Computed values

| Crystal | Space group | Case | Functional | Remark | Result |
|---|---|---|---|---|---|
| tetragonal strontium titanium trioxide | - | Ta substituting for Sr (TaSr), substitution level 1/8 | r²SCAN | - | average distance from the impurity site to the 12 nearest atoms 2.641 Å; volume change per atom 0.254 % |
| tetragonal CoPtCu2(100) surface | I-4m2, #119 | 3.7 Å slab | DFT-LDA | - | calculated bandgap energy 0.00 eV |
| Ca4LaSe5 | - | film, in (001) orientation,, approximately 15 Å thick, {100} in cubic notation, with magnesium replacing the outermost calcium | GGA-PBEsol | - | work function 3.82 eV |
| monoclinic In2AlAs2Sb(010) surface | Cm, #8 | 10.8 Å slab | optB86b-vdW | - | E_vac − E_CBM 4.13 eV |
| tetragonal Be2SnSiP4(100) surface | I-4, #82 | 13.1 Å slab | SCAN+rVV10 | - | VBM depth below vacuum 5.18 eV |
| monoclinic HfZr2S2Te2Se2 | Cm, #8 | - | r²SCAN+D3(BJ) | - | volume per atom 26.6 Å³ per atom |
| Ba3Au2Ge4 | - | film, in (001) orientation,, around 9 Å in thickness, indices relative to the ordered structure's axes, outermost Ba exchanged for La | TM | - | D(E) averaged from about 0.2 eV below to about 0.2 eV above EF 0.794 states/eV per atom |
| monoclinic KRuO3 | P2_1/c, #14 | - | GGA-PBEsol | doubtful: the cell isn't fully relaxed | ΔHf -1.24 eV/atom |